Computed values

Formula; Space group; Case; Theory; Remark; Result
α-cristobalite SiO2(101) with 4.9 F per nm²; -; ligand transfer F* + Htfac → tfac* + HF (tfac = trifluoroacetylacetonate), which hands tfac to a top Si atom (originally bonded to 3 O and 1 F), 1.63 nm² cell; transition-state theory on RPBE//r2SCAN+rVV10; r2SCAN+rVV10 missed its lab check on barriers; "log10 of the pseudo-first-order rate constant in s⁻¹ per free site, from the gas at 1 Torr and 150 °C -22.9; log10 of the pseudo-first-order rate constant in s⁻¹ per free site, from the gas at 1 Torr and 250 °C -18.7; log10 of the pseudo-first-order rate constant in s⁻¹ per free site, from the gas at 1 Torr and 350 °C -15.7"
free-standing (211) slab of antipolar orthorhombic (Pbca) HfO2 with 5 cation layers; -; indices for (a, b, c) = (10.0, 5.2, 5.0) Å, 3 HF(ads) per 89 Å² on each side; r2SCAN+rVV10; "not checked against measurements; sensitive to the arrangement of H; the k-mesh can miss a band edge"; "E_vac − E_VBM averaged over both surfaces 7.92 eV; depth of the conduction band minimum below the vacuum level, averaged over both faces 3.14 eV; calculated Eg (counting any surface states) 4.78 eV"
fourth transition state in the aqueous cleavage of the Si-N bond of SiF3-NHSi(NH2)3 (a cluster model of silicon nitride) by F⁻; -; "3 further explicit waters, etchant at 1 mol/L, associative path; at this point: H transfer"; B3LYP-D4/C-PCM; -; "Si–N distance to the leaving group 1.947 Å; imaginary frequency magnitude 878 cm-1"
rutile (TiO2); -; gallium atom occupying a titanium lattice site adjacent to the oxygen vacancy, charge 0, spin 1/2, about C1 symmetry, nucleus: Ti with 6 O at 2.00 to 2.02 Å, with the most spin; DD-PBE0 on HSE06 geometries; the defect's images may have set the spin's place; net spin within the atom's Voronoi cell 0.558 electrons
single Zr-for-Mo substitution 1.2 Å deep in the Si-terminated (10-11) slab of hexagonal MoSi2; -; -; RPBE on rescaled rev-vdW-DF2 geometries; the same calculation in rev-vdW-DF2 missed its lab check on pure metals; "substitution energy of Zr for Mo relative to bulk Zr and bulk Mo -0.37 eV; seg. energy (ref. like site at depth 4.6 Å, negative favors this site) -0.62 eV"
elementary step CH3C* → CH2C* + H* at the Co/Si-terminated (110) surface of CoSi2; -; -; RPBE//rev-vdW-DF2; -; intrinsic activation energy of the surface step, from the adsorbed reactant 1.10 eV
fluorine-terminated rutile SnO2(110) at 9.3 F nm⁻²; -; reaction Sn(tfac)4* → Sn vacancy + Sn(tfac)4(g) (tfac = trifluoroacetylacetonate) at a top Sn atom (originally bonded to 5 O and 1 F), 1.29 nm² surface cell; RPBE//r2SCAN+rVV10; "not checked against measurements; a state may be metastable; crowded by its periodic images; sensitive to the slab's thickness; the last uptake includes an O atom's return to its site"; desorption energy of the volatile etch product -0.67 eV
ferroelectric t-PbZr0.5Ti0.5O3(001) (P4mm) between (001)-oriented aluminum plates with no voltage across them; -; 16 cation planes thick, ending in (Zr,Ti)O2 below and PbO above, ordered alloy, fcc Al strained to fit the film, abrupt single-domain model, polarized away from the top interface; LDA on r2SCAN+rVV10 geometries; not checked against measurements; electric field in the film perpendicular to the interfaces (positive in the polarisation direction) -1.7 MV/cm
bilayer of HfSSe (Se-Hf-S from the bottom) on GaSe with its upper layer shifted 5/6 of the cell's long diagonal from AbbA AbC stacking; -; planes lettered upward from the bottom, anions in caps, common lattice by strain, AbbA BcA registry at 1/3; r2SCAN+rVV10; not checked against measurements; "ΔE relative to the AbbA BcA configuration 46.50 meV per unit cell; distance from the top atomic plane of the lower layer to the bottom atomic plane of the upper layer 3.588 Å; electrostatic potential difference (vacuum above minus vacuum below) 0.6 mV"
diamond cubic Si; Fd-3m; S on Si's site next to interstitial Ni, charge +1, spin 1/2, about C1 symmetry, nucleus: Si with 4 Si at 2.34 to 2.36 Å, 7.01 Å from the atom with the most spin; DD-PBE0 on HSE06 geometries; -; net spin within the atom's Voronoi cell 0.009 electrons
bare Ta(110); -; "surface Ta atom (bonded to 10 Ta, and to Cl of the adsorbate; level with the adsorbate-free surface's top heavy atom; one of 2 alike) beside the adsorbed product of the step AlCl3 → AlCl2* + Cl*, coverage 0.81 per nm²"; r2SCAN ΔSCF on r2SCAN+rVV10 geometries; "its lab check passed, but had no case like this; the product may have lower forms"; "binding energy of the Ta 4f7/2 photoemission line (zero at the Fermi level, calibrated using one measured line) 22.09 eV; XPS chemical shift of Ta 4f7/2 from the substrate component 0.52 eV; initial-state contribution to the substrate-referenced tantalum 4f7/2 binding-energy shift 0.63 eV; ΔBE_final(Ta 4f7/2) vs. substrate peak -0.11 eV"
monoclinic ZrO2; P21/c; Sc on Zr's site, charge 0, spin 1/2, about C1 symmetry, nucleus: Zr with 7 O at 2.05 to 2.26 Å, 2.26 Å from the atom with the most spin; r2SCAN on HSE06 geometries; a lower, rearranged state exists; "⁹¹Zr quadrupole coupling constant CQ -28.9 MHz; net spin within the atom's Voronoi cell -0.013 electrons"
reaction of NH2OH, via its O atom, with the In2O3 cluster model In(OH)2(H2O)-OIn(OH)2(H2O) that breaks the In–O bond in aqueous solution; -; plus 3 explicit H2O, etchant conc. 1 M, route beginning with attachment of the incoming group to the metal; ωB97M-V/SMD//B3LYP-D4; "this method missed its lab check; the metal has fewer neighbors than in many solids, so may react far more easily than its film; the metal may hold too few waters; ωB97M-V's barriers on metals are below measured ones; forms with a further bridge, which can be much lower, were left out"; "gas-phase electronic term ΔE‡_gas of the Gibbs energy of activation at 25 °C 126.6 kJ/mol; contribution of implicit solvation to the free energy of activation at 25 °C -67.7 kJ/mol; ZPE part of the Gibbs barrier (25 °C) -7.9 kJ/mol; thermal enthalpy contribution to ΔG‡ at 25 °C 4.7 kJ/mol; entropy correction (-TΔS) to the Gibbs activation energy at 25 °C -12.5 kJ/mol"
Hf0.5Zr0.5O2 (polar orthorhombic, No. 29) doped with La and V on 9.38% and 9.38% of the cation sites respectively; -; at zero stress, single quasirandom Hf13Zr13La3V3O64 supercell without domain walls, tensor axes: 1 long axis, 3 along P (P = 0 in fluorite); r2SCAN+rVV10; the polar phase is strongly distorted; unrelaxed-ion elastic constant C33 418 GPa
a single Ru adatom on monolayer WSe2 under 1.5% of biaxial tension; -; -; transition-state theory on HSE06//r2SCAN+rVV10 with r2SCAN+rVV10's prefactor; the same calculation in r2SCAN+rVV10 missed its lab check on barriers; "per-path rate constant for hopping in the lowest-barrier direction at 25 °C 0.088 s⁻¹; per-path rate constant for hopping in the lowest-barrier direction at 100 °C 65 s⁻¹; per-path rate constant for hopping in the lowest-barrier direction at 250 °C 120000 s⁻¹; per-path rate constant for hopping in the lowest-barrier direction at 400 °C 7.9e+06 s⁻¹"
MoP; P-6m2; free-standing 1.13 nm thick (11-20) film, 7 atomic layers, with 5.6 N atoms/nm² adsorbed in an ordered layer on the top face; PBEsol on rescaled r2SCAN geometries; functionals differ widely on its moments; largest local magnetic moment on any atom 0.00 μB
gaseous LaH(tBu)2; -; name: bis(tert-butyl)hydridolanthanum; G0W0@ωB97X-D3(BJ)//ωB97X-D3(BJ); not checked against measurements; "EB of occupied level 1 (numbered from the HOMO, degenerate levels grouped) 7.1 eV; EB of occupied level 2 (numbered from the HOMO, degenerate levels grouped) 7.3 eV; EB of occupied level 3 (numbered from the HOMO, degenerate levels grouped) 8.1 eV; EB of occupied level 4 (numbered from the HOMO, degenerate levels grouped) 11.7 eV; EB of occupied level 5 (numbered from the HOMO, degenerate levels grouped) 13.1 eV; EB of occupied level 6 (numbered from the HOMO, degenerate levels grouped) 13.5 eV"
amorphous InGaZnO_x (In/Ga/Zn molar ratio 1/2/1); -; "Zn atom (with a share of the trapped electrons; neighbours O at 1.93, 2.00 and 2.05 Å; nearest metal Zn at 2.53 Å; 3.89 Å from the defect) at interstitial H (charge -1; as a hydroxyl; nearest metals Ga at 2.5 Å, In at 2.7 Å, In at 3.0 Å, Ga at 3.1 Å and Zn at 3.1 Å)"; r2SCAN; "not checked against measurements; a learned potential made the glass; it may ionize in a larger cell; metals trap two of the electrons, and in HSE06 such forms are almost never as stable as charge +1; without the cell's charged background, about 0.2 eV higher per unit of positive charge; with the core hole its sign may differ"; "Zn 1s XPS binding energy shift (initial-state approximation) referenced to the mean of all Zn sites in the defect-free film 0.16 eV; initial-state zinc 1s core-electron binding energy minus that of the same atom without the defect 0.52 eV"
(1,3-cyclohexadiene)(methylcyclopentadienyl)iridium adsorbed on bare Ir(111); -; molecularly adsorbed at 0.98 per nm²; r2SCAN+rVV10; "this method missed its lab check; partly dissociated, with a bond stretched by over 18%"; adsorption energy E_ads (negative = exothermic) -3.50 eV
aqueous conversion of [WO2(C3H3O4)2(OH)]⁻ (distorted octahedral, singlet, ligand bound by 3 carboxyl O, protonated at carboxyl O ×2) to [WO2(C3H2O4)(C3H3O4)]⁻ (octahedral, singlet, ligand bound by 4 carboxyl O, protonated at carboxyl O); -; "balanced by liquid water; ligand, in any protonation state: malonate"; PBE0-D3(BJ)/SMD//B3LYP-D4 with no outer waters; not checked against measurements; ΔG° at 25 °C -0.4 kJ/mol
one Pb atom on a free-standing octahedral (1T) HfSe2 monolayer missing one Se atom from its upper face; -; adsorption from the upper side, relaxed; r2SCAN+rVV10; this method missed its lab check; out-of-plane position relative to the sheet centre plane 2.48 Å
gas-phase oxidative-addition pathway from RhH(PF3)3 + NH3 to RhH2(NH2)(PF3)3; -; -; ωB97M-V//ωB97X-D3(BJ); "this method missed its lab check on transition metals' reaction enthalpies; a species has a lower, rearranged form; a species is a high-lying triplet, not what would really form"; "enthalpy change of the reaction at 298 K 260.6 kJ/mol; Gibbs free energy change for the reaction at 100 °C and 1 bar 298.8 kJ/mol; Gibbs free energy change for the reaction at 200 °C and 1 bar 309.5 kJ/mol; Gibbs free energy change for the reaction at 300 °C and 1 bar 319.9 kJ/mol; Gibbs free energy change for the reaction at 400 °C and 1 bar 330.1 kJ/mol"
clean α-Al2O3(0001) surface; -; ligand transfer O* + PCl3 → O-PCl2* + Cl*, which hands Cl to a top Al atom (originally bonded to 3 O), 1.37 nm² surface cell; RPBE//r2SCAN+rVV10; "not checked against measurements; other bonds change too"; ΔE_rxn (separated reactants → product) -3.67 eV
amorphous InGaZnO_x (In/Ga/Zn molar ratio 4/2/3); -; "O atom (bonded to 2 In and 2 Zn; 3.92 Å from the defect) at interstitial H (charge -1; as H on metal; nearest metals Zn at 1.6 Å, In at 2.0 Å, Zn at 2.7 Å, Zn at 2.8 Å and Zn at 3.1 Å)"; LAK on r2SCAN geometries; "such values missed their lab check; a learned potential made the glass; usually not the lowest form at this charge; includes a lasting rearrangement of the glass"; ¹⁷O NMR quadrupolar coupling parameter C_Q -2.17 MHz